Computed values

Q: What does HSE06 hybrid DFT give for filled skutterudite Co<sub>4</sub>SnSb<sub>12</sub> (relaxed using the r2SCAN functional)?
A: The mean Fermi velocity is 6.04 ×10⁵ m/s.